Compound; Space group; Case; Functional; Result
MgH4O2At2; C2/m; S_{O} center, sublattice concentration 1/8; r²SCAN; "lattice constant a 8.682 Å; lattice parameter b 9.707 Å; unit cell dimension c 4.334 Å; avg. dopant–NN distance (2 neighbors) 1.355 Å; ΔV_atom/V_atom 3.262 %"
AlCu3; P63/mmc; -; r²SCAN; "lattice constant a 5.155 Å; unit cell dimension c 4.190 Å; ρ 7.494 g/cm^3; avg. NN distance rNN 2.563 Å; smallest interatomic separation 2.559 Å"
TiPdSi; Pnma; Mg substituting for Ti, 1 in 8; r²SCAN; "lattice constant a 6.331 Å; lattice parameter b 3.801 Å; unit cell dimension c 7.414 Å; avg. dopant–NN distance (15 neighbors) 2.972 Å; ΔV_atom/V_atom 0.932 %"
GaZnSc2; P4/mmm; -; r²SCAN; "lattice constant a 4.704 Å; unit cell dimension c 3.342 Å"
SnMn2CaO6; R3; Ga_{Sn} center, sublattice concentration 1/4; r²SCAN; "lattice constant a 5.239 Å; unit cell dimension c 14.08 Å; avg. dopant–NN distance (6 neighbors) 2.029 Å; ΔV_atom/V_atom -2.860 %"
GaInSbAs; P1; -; PBEsol; "lattice constant a 4.279 Å; lattice parameter b 4.321 Å; unit cell dimension c 6.143 Å; ρ 5.573 g/cm^3; avg. NN distance rNN 2.582 Å; mean interatomic distance between indium and its 4 nearest neighbouring atoms 2.711 Å"
FeCr2; Fmmm; -; r²SCAN; "lattice constant a 2.860 Å; lattice parameter b 3.944 Å; unit cell dimension c 12.07 Å; ρ 7.795 g/cm^3"
SnAuScS2Se; Cmcm; -; HSE06; "lattice constant a 3.872 Å; lattice parameter b 14.30 Å; unit cell dimension c 10.23 Å; ρ 5.906 g/cm^3; avg. NN distance rNN 2.512 Å; smallest interatomic separation 2.347 Å"
V2Nb2SrO11; Cm; Hf_{V} center (site 1 of 2), sublattice concentration 1/4; HSE06; "lattice constant a 9.313 Å; lattice parameter b 5.711 Å; unit cell dimension c 9.372 Å; avg. dopant–NN distance (4 neighbors) 1.961 Å; ΔV_atom/V_atom 1.429 %"
Ag6SrAs2; P4/mmm; -; r²SCAN; "lattice constant a 4.286 Å; unit cell dimension c 9.826 Å"
CaAuZn3; C2/c; Cd substituting for Au, 1 in 6; r²SCAN; "lattice constant a 5.857 Å; lattice parameter b 11.37 Å; unit cell dimension c 5.820 Å; avg. dopant–NN distance (5 neighbors) 2.676 Å; ΔV_atom/V_atom 0.927 %"
δ-molybdenum mononitride; P63mc; La_{Mo} center (site 1 of 2), sublattice concentration 1/16; r²SCAN; "lattice constant a 5.841 Å; unit cell dimension c 5.687 Å; avg. dopant–NN distance (6 neighbors) 2.403 Å; ΔV_atom/V_atom 4.568 %"